DFT-HSE06 predicts that a (010) slab of Hf2S3 (about 11 Å thick) has a density of states within about 0.2 eV of the Fermi level of 0.322 states/eV per atom.

DFT-r2SCAN gives a (001) slab of YScSb2 (about 8 Å thick ({110} on the underlying cubic axes), with Bi for the outermost Sb) a density of states within about 0.2 eV of the Fermi level of 0.316 states/eV per atom.

DFT-HSE06 gives the (001) surface plane of Ni2SnSb (space group No. 59) (13.5 Å film) a density of states within about 0.2 eV of the Fermi level of 0.430 states/eV per atom.

v2-sregTM gives a (0001) slab of TaRu3 (about 9 Å thick, with Al for the outermost Ru) a density of states within about 0.2 eV of the Fermi level of 0.827 states/eV per atom.

r²SCAN+rVV10 predicts that FeIr2 (space group C2/m) (remark: not the ground state) has a density of states within about 0.2 eV of the Fermi level of 0.905 states/eV per atom, a spin polarisation near the Fermi level of 7.68 % and a largest spin moment on one atom of 3.173 μB.

DFT-r2SCAN predicts that the (100) surface plane of NbSn2 (space group No. 139) (7.3 Å film) has a density of states within about 0.2 eV of the Fermi level of 0.528 states/eV per atom.

DFT-r2SCAN gives the (100) surface of Mn2Pt5Zn (space group Pbam) (5.4 Å film) (remark: doubtful) a density of states within about 0.2 eV of the Fermi level of 0.600 states/eV per atom.

DFT-r2SCAN predicts that the (110) surface plane of TiTaMoIr (space group No. 216) (8.9 Å film) has a density of states within about 0.2 eV of the Fermi level of 0.656 states/eV per atom.

DFT-r2SCAN predicts that the (101) surface plane of Hf5PtZn4 (space group No. 123) (12.9 Å film) has a density of states within about 0.2 eV of the Fermi level of 0.658 states/eV per atom.

DFT-PBEsol gives the (001) surface plane of Fe4Co (space group No. 69) (9.9 Å film) (remark: doubtful: two programs disagree under PBEsol) a density of states within about 0.2 eV of the Fermi level of 0.972 states/eV per atom and a spin polarisation near the Fermi level of -28.59 %.

WC predicts that NdRh2P2 (space group No. 129) has a density of states within about 0.2 eV of the Fermi level of 3.335 states/eV per atom, a spin polarisation near the Fermi level of 83.87 % and a largest spin moment on one atom of 3.145 μB.

DFT-PBEsol gives the (001) surface plane of Ti6CO2 (space group No. 58) (17.8 Å film) a density of states within about 0.2 eV of the Fermi level of 0.782 states/eV per atom.